Calculated properties

[r2SCAN + SOC] tetragonal Ruddlesden-Popper Sr₃Hf₂O₇, n-type carriers: Seebeck coefficient at 300 K (doping 1e+18 per cm³) = -476 μV/K, Seebeck coefficient at 300 K (doping 1e+19 per cm³) = -279 μV/K, Seebeck coefficient at 300 K (doping 1e+20 per cm³) = -95 μV/K, Seebeck coefficient at 300 K (doping 1e+21 per cm³) = -23 μV/K
[r2SCAN + SOC] rhombohedral Ag₂HfTeO₆ in R3, n-type carriers: Seebeck coefficient at 300 K (doping 1e+18 per cm³) = -365 μV/K, Seebeck coefficient at 300 K (doping 1e+19 per cm³) = -178 μV/K, Seebeck coefficient at 300 K (doping 1e+20 per cm³) = -53 μV/K
[r2SCAN + SOC] tetragonal ordered CuIn₀.₅Al₀.₅S₂ in I4̄, holes in the valence band (remark: The undoped crystal's own electrons and holes change the coefficient by 10 μV/K or more up to 10¹⁸ per cm³ at 900 K, and the second set's often at heavier doping and lower temperature too. Those values hang on the gap, and on giving electrons and holes the same relaxation time. r2SCAN usually makes a gap too narrow. HSE06 gives these bands a gap of 2.06 eV): Seebeck coefficient at 300 K (doping 1e+18 per cm³) = 650 μV/K, Seebeck coefficient at 300 K (doping 1e+19 per cm³) = 453 μV/K, Seebeck coefficient at 300 K (doping 1e+20 per cm³) = 266 μV/K, Seebeck coefficient at 300 K (doping 1e+21 per cm³) = 111 μV/K
[r2SCAN + SOC] rhombohedral ordered CdTe₀.₅S₀.₅ in R3m, holes in the valence band (remark: The undoped crystal's own electrons and holes change the coefficient by 10 μV/K or more up to 10¹⁹ per cm³ at 600 K and up to 10¹⁹ at 900 K, and the second set's often at heavier doping and lower temperature too. Those values, of which some even have their sign reversed, hang on the gap, and on giving electrons and holes the same relaxation time. r2SCAN usually makes a gap too narrow. HSE06 gives these bands a gap of 0.59 eV): Seebeck coefficient at 300 K (doping 1e+18 per cm³) = 393 μV/K, Seebeck coefficient at 300 K (doping 1e+19 per cm³) = 214 μV/K, Seebeck coefficient at 300 K (doping 1e+20 per cm³) = 81 μV/K, Seebeck coefficient at 300 K (doping 1e+21 per cm³) = 21 μV/K
[HSE06] hexagonal LiDyGe in P6̄2m, n-type carriers: Seebeck coefficient at 300 K (doping 1e+18 per cm³) = -35 μV/K, Seebeck coefficient at 300 K (doping 1e+19 per cm³) = -37 μV/K, Seebeck coefficient at 300 K (doping 1e+20 per cm³) = -40 μV/K, Seebeck coefficient at 300 K (doping 1e+21 per cm³) = -11 μV/K
[r2SCAN + SOC] orthorhombic SiO₂ in C222₁, n-type carriers: Seebeck coefficient at 300 K (doping 1e+18 per cm³) = -418 μV/K, Seebeck coefficient at 300 K (doping 1e+19 per cm³) = -226 μV/K, Seebeck coefficient at 300 K (doping 1e+20 per cm³) = -74 μV/K
[r2SCAN + SOC] Pb2CdO2Cl2 in C2/m, electrons: Seebeck coefficient at 300 K (doping 1e+18 per cm³) = -488 μV/K, Seebeck coefficient at 300 K (doping 1e+19 per cm³) = -293 μV/K, Seebeck coefficient at 300 K (doping 1e+20 per cm³) = -120 μV/K, Seebeck coefficient at 300 K (doping 1e+21 per cm³) = -23 μV/K
[r2SCAN + SOC] orthorhombic SrBi₂Ta₂O₉ in Aea2, n-type carriers: Seebeck coefficient at 300 K (doping 1e+18 per cm³) = -470 μV/K, Seebeck coefficient at 300 K (doping 1e+19 per cm³) = -272 μV/K, Seebeck coefficient at 300 K (doping 1e+20 per cm³) = -98 μV/K, Seebeck coefficient at 300 K (doping 1e+21 per cm³) = -32 μV/K
[r2SCAN + SOC] C8H6CdCl2N4 in Cmcm, electrons: Seebeck coefficient at 300 K (doping 1e+18 per cm³) = -697 μV/K, Seebeck coefficient at 300 K (doping 1e+19 per cm³) = -498 μV/K, Seebeck coefficient at 300 K (doping 1e+20 per cm³) = -300 μV/K, Seebeck coefficient at 300 K (doping 1e+21 per cm³) = -100 μV/K
[r2SCAN + SOC] Rb2PtAs2 in Cmcm, electrons (remark: The undoped crystal's own electrons and holes change the coefficient by 10 μV/K or more up to 10¹⁹ per cm³ at 600 K and up to 10²⁰ at 900 K, and the second set's often at heavier doping and lower temperature too. Those values hang on the gap, and on giving electrons and holes the same relaxation time. r2SCAN usually makes a gap too narrow. HSE06 gives these bands a gap of 1.15 eV): Seebeck coefficient at 300 K (doping 1e+18 per cm³) = -633 μV/K, Seebeck coefficient at 300 K (doping 1e+19 per cm³) = -435 μV/K, Seebeck coefficient at 300 K (doping 1e+20 per cm³) = -241 μV/K, Seebeck coefficient at 300 K (doping 1e+21 per cm³) = -72 μV/K
[r2SCAN + SOC] ullmannite-type BiIrSe, holes in the valence band (remark: The undoped crystal's own electrons and holes change the coefficient by 10 μV/K or more up to 10¹⁸ per cm³ at 600 K and up to 10¹⁹ at 900 K, and the second set's often at heavier doping and lower temperature too. Those values hang on the gap, and on giving electrons and holes the same relaxation time. r2SCAN usually makes a gap too narrow. HSE06 gives these bands a gap of 1.00 eV): Seebeck coefficient at 300 K (doping 1e+18 per cm³) = 527 μV/K, Seebeck coefficient at 300 K (doping 1e+19 per cm³) = 331 μV/K, Seebeck coefficient at 300 K (doping 1e+20 per cm³) = 153 μV/K, Seebeck coefficient at 300 K (doping 1e+21 per cm³) = 42 μV/K
[r2SCAN + SOC] Nb3TeI7 in P3m1, electrons (remark: The undoped crystal's own electrons and holes change the coefficient by 10 μV/K or more up to 10¹⁸ per cm³ at 600 K and up to 10¹⁹ at 900 K, and the second set's often at heavier doping and lower temperature too. Those values hang on the gap, and on giving electrons and holes the same relaxation time. r2SCAN usually makes a gap too narrow. HSE06 gives these bands a gap of 1.08 eV): Seebeck coefficient at 300 K (doping 1e+18 per cm³) = -529 μV/K, Seebeck coefficient at 300 K (doping 1e+19 per cm³) = -334 μV/K, Seebeck coefficient at 300 K (doping 1e+20 per cm³) = -166 μV/K, Seebeck coefficient at 300 K (doping 1e+21 per cm³) = -55 μV/K
[HSE06 + SOC] monoclinic Rb₃AlO₃ in C2/m, n-type carriers: Seebeck coefficient at 300 K (doping 1e+18 per cm³) = -374 μV/K, Seebeck coefficient at 300 K (doping 1e+19 per cm³) = -186 μV/K, Seebeck coefficient at 300 K (doping 1e+20 per cm³) = -55 μV/K
[HSE06 + SOC] rhombohedral SiP in R3̄m, n-type carriers: Seebeck coefficient at 300 K (doping 1e+18 per cm³) = -548 μV/K, Seebeck coefficient at 300 K (doping 1e+19 per cm³) = -352 μV/K, Seebeck coefficient at 300 K (doping 1e+20 per cm³) = -172 μV/K, Seebeck coefficient at 300 K (doping 1e+21 per cm³) = -65 μV/K
[HSE06 + SOC] tetragonal Zr₂Pd₂AlSb in I4̄2d, n-type carriers: Seebeck coefficient at 300 K (doping 1e+18 per cm³) = -512 μV/K, Seebeck coefficient at 300 K (doping 1e+19 per cm³) = -321 μV/K, Seebeck coefficient at 300 K (doping 1e+20 per cm³) = -159 μV/K, Seebeck coefficient at 300 K (doping 1e+21 per cm³) = -40 μV/K
[r2SCAN + SOC] La2PdS3 in C2/c, electrons: Seebeck coefficient at 300 K (doping 1e+18 per cm³) = -370 μV/K, Seebeck coefficient at 300 K (doping 1e+19 per cm³) = -183 μV/K, Seebeck coefficient at 300 K (doping 1e+20 per cm³) = -55 μV/K
[r2SCAN + SOC] monoclinic ordered Sr₀.₇₅Ca₀.₂₅SnO₃ in Pm, holes in the valence band: Seebeck coefficient at 300 K (doping 1e+18 per cm³) = 676 μV/K, Seebeck coefficient at 300 K (doping 1e+19 per cm³) = 479 μV/K, Seebeck coefficient at 300 K (doping 1e+20 per cm³) = 286 μV/K, Seebeck coefficient at 300 K (doping 1e+21 per cm³) = 123 μV/K
[HSE06 + SOC] tetragonal perovskite SrHfO₃, holes in the valence band: Seebeck coefficient at 300 K (doping 1e+18 per cm³) = 741 μV/K, Seebeck coefficient at 300 K (doping 1e+19 per cm³) = 543 μV/K, Seebeck coefficient at 300 K (doping 1e+20 per cm³) = 346 μV/K, Seebeck coefficient at 300 K (doping 1e+21 per cm³) = 161 μV/K
[r2SCAN + SOC] monoclinic BaC₂S₂O₆F₆ in C2/c, n-type carriers: Seebeck coefficient at 300 K (doping 1e+18 per cm³) = -665 μV/K, Seebeck coefficient at 300 K (doping 1e+19 per cm³) = -467 μV/K, Seebeck coefficient at 300 K (doping 1e+20 per cm³) = -273 μV/K, Seebeck coefficient at 300 K (doping 1e+21 per cm³) = -99 μV/K
[r2SCAN + SOC] orthorhombic ZnAlON in Pmc2₁, n-type carriers: Seebeck coefficient at 300 K (doping 1e+18 per cm³) = -335 μV/K, Seebeck coefficient at 300 K (doping 1e+19 per cm³) = -153 μV/K, Seebeck coefficient at 300 K (doping 1e+20 per cm³) = -42 μV/K
[HSE06 + SOC] Ba4Au2AsP in P2/m, holes: Seebeck coefficient at 300 K (doping 1e+18 per cm³) = 656 μV/K, Seebeck coefficient at 300 K (doping 1e+19 per cm³) = 459 μV/K, Seebeck coefficient at 300 K (doping 1e+20 per cm³) = 269 μV/K, Seebeck coefficient at 300 K (doping 1e+21 per cm³) = 113 μV/K
[r2SCAN + SOC] tetragonal GaNbO₄ in I4̄, holes in the valence band (remark: The holes are so heavy that they may hop rather than move in bands, which the calculation assumes): Seebeck coefficient at 300 K (doping 1e+18 per cm³) = 842 μV/K, Seebeck coefficient at 300 K (doping 1e+19 per cm³) = 643 μV/K, Seebeck coefficient at 300 K (doping 1e+20 per cm³) = 445 μV/K, Seebeck coefficient at 300 K (doping 1e+21 per cm³) = 246 μV/K
[HSE06 + SOC] BaGa4O7 in P63/m, electrons: Seebeck coefficient at 300 K (doping 1e+18 per cm³) = -347 μV/K, Seebeck coefficient at 300 K (doping 1e+19 per cm³) = -162 μV/K, Seebeck coefficient at 300 K (doping 1e+20 per cm³) = -49 μV/K
[HSE06 + SOC] epsilon-VO(PO₄) in Cc, n-type carriers: Seebeck coefficient at 300 K (doping 1e+18 per cm³) = -638 μV/K, Seebeck coefficient at 300 K (doping 1e+19 per cm³) = -441 μV/K, Seebeck coefficient at 300 K (doping 1e+20 per cm³) = -255 μV/K, Seebeck coefficient at 300 K (doping 1e+21 per cm³) = -131 μV/K